transition-state theory on rev-vdW-DF2//r²SCAN+rVV10 gives tetrakis(dimethylamido)hafnium adsorbed on a full inhibitor layer of trimethylamine (bound by NMe3 → C3H8N* + ½ H2; 3.2 per nm²), less one molecule per cell, on pristine Ru(0001) (1.57 nm² cell, gas at 10 Pa) (remark: not checked against measurements; with estimated vibrations) a log10 of the equilibrium fractional coverage of the molecular (non-dissociated) precursor state at 250 °C, ignoring its reactions of -7.8.